First-principles data

Within LDA, a (100) slab of ordered ZnSe0.5Te0.5 (Pmn2_1) (8.3-Å-thick slab) (remark: doubtful: it includes the strain energy of another functional's geometry) is found to have a surface formation energy of 0.4 J m⁻².
The (100) surface of CoCu (C2/m) (12.1 Å film) was studied in AM05 (remark: doubtful: it includes the strain energy of another functional's geometry), where its surface formation energy equals 2.4 J m⁻².
The (10-10) surface of HfN (P63/mmc) (10.8 Å film) was studied in LDA (remark: doubtful: it includes the strain energy of another functional's geometry), where its surface formation energy equals 2.8 J m⁻².
Within PBE, the (110) surface of rock-salt InN (Fm-3m) (8.3 Å film) is found to have a surface formation energy of 1.4 J m⁻².
A (010) slab of ScCoSi (Pnma) (6.0-Å-thick slab) was studied in PBE, where its surface formation energy equals 2.0 J m⁻².
A (001) slab of B1 YN (7.4-Å-thick slab) was studied in PBE, where its surface formation energy equals 1.0 J m⁻².
A (100) slab of HfCoNiSi2 (I-4m2) (3.7-Å-thick slab) was studied in vdW-DF-cx, where its surface formation energy equals 2.6 J m⁻².
Within PET-OMat-S (machine-learned potential), the (110) surface of Fe3Si (Fm-3m) (7.8 Å film) is found to have a surface formation energy of 2.2 J m⁻².